DFT results

## CaCuP (space group #194)
MS0 results
E_f: -0.86 eV/atom

## ordered Sr0.5Ca0.5Si2 (space group #164)
DFT (PBEsol) results
E_f: -0.41 eV/atom

## TaPt2Ni (space group #139)
SevenNet-l3i5 (machine-learned potential) results
E_f: -0.63 eV/atom

## BaPdAlSi2 (space group #107)
DFT (PBEsol) results
E_f: -0.54 eV/atom

## LaCoIrGe2 (space group #119)
HSE06 hybrid DFT results
E_f: -0.70 eV/atom

## VIr (space group #63)
DFT (PBEsol) results
E_f: -0.51 eV/atom

## H3OBr (space group #160)
MS2 results
remark: doubtful: it includes the strain energy of another functional's geometry
E_f: -0.75 eV/atom

## CsAlSi (space group P-6m2)
WC results
E_f: -0.02 eV/atom